When Al2 Ga1 In1 P4 [#111] (-3.6% strain applied along the [001] axis) is calculated with DFT-PBE, the theoretical band gap is 1.5 eV.
We ran RPBE on Ba1 O6 Pb1 Sn1 Ti1 [#129] (remark: doubtful: it includes the strain energy of another functional's geometry) and found that its formation energy is -2.1 eV per atom.
When ScLuTi2O6 [P-3m1] is calculated with DFT-PBE, the density is 5.673 g/cm³, the mean distance to the nearest neighbour is 2.033 Å, the lattice constant a is 3.385 Å, the lattice constant c is 12.15 Å and the mean distance from the Ti site to its 5 nearest neighbours is 1.984 Å.
When Ca1 Hf2 O6 Sr1 [#123] is calculated with DFT (r2SCAN) (remark: doubtful: it includes the strain energy of another functional's geometry), the formation energy is -3.6 eV per atom.
We ran DFT-PBE on a 2D form of Mo1 Te2 (under an in-plane biaxial strain of +1.2%) and found that its lowest optical phonon at the zone centre (negative if imaginary) is 113.4 cm⁻¹.
We ran PET-OMAD-S (machine-learned potential) on AgCu2Sn [P-6m2] (-0.8% biaxial strain in the (0001) plane) and found that its volume is 17 Å³ per atom.
When C1 N1 Zr2 [#227] is calculated with DFT (LDA) (remark: doubtful: it includes the strain energy of another functional's geometry), the energy relative to the R-3m order is 0.061 meV/atom.
We ran vdW-DF-C09 on F1 In1 O1 [#70] and found that its theoretical smallest direct gap is 1.280 eV.
We ran GFN1-xTB (tight binding) on Ge15 Si1 [#156] (-2.4% (0001) biaxial strain) and found that its energy relative to the unstrained cell is 12.93 meV/atom and its mean in-plane stress, positive in tension is -3.676 GPa.
We ran DFT-PBE on Bi2 S2 Sn1 Te2 [#119] and found that its density is 6.684 g/cm³, its mean distance to the nearest neighbour is 2.936 Å, its lattice constant a is 6.126 Å, its lattice constant c is 11.33 Å and its mean distance from the Bi site to its 6 nearest neighbours is 3.046 Å.
We ran DFT-PBEsol on Cd3 S1 Se1 Te1 [#156] (remark: doubtful) and found that its shear modulus (Hill average) is 12.48 GPa, its Young's modulus (Hill average) is 34.53 GPa, its elastic constant C11 is 68.33 GPa, its elastic constant C12 is 43.97 GPa, its elastic constant C13 is 35.28 GPa and its elastic constant C33 is 81.07 GPa.
When O8 Ta1 Ti2 Zr1 [#35] is calculated with DFT-PBEsol, the volume is 11 Å³ per atom.